| Crystal | System | Functional | Remark | Change in adsorption energy from the clean surface (positive if weaker) [eV] |
|---|---|---|---|---|
| Al(CH3)3 on Rh(111) in the presence of preadsorbed acac (1.9 ligands/nm²) | 1.57 nm² cell, acac: acetylacetonate | rev-vdW-DF2 | this method missed its lab check on clean surfaces; an adsorbed state may be short-lived; the clean surface's cell may differ in width | 0.28 |
| SiH3Cl adsorbate on the CoSi(100) slab with mixed Co–Si termination and a pre-existing Cl adlayer of 8.5 atoms/nm² | in-plane cell area 1.17 nm² | rev-vdW-DF2 | this method missed its lab check on clean surfaces; the surface itself rearranges; an adsorbed state may be short-lived; it may split as it lands; it binds differently on the clean surface | 1.29 |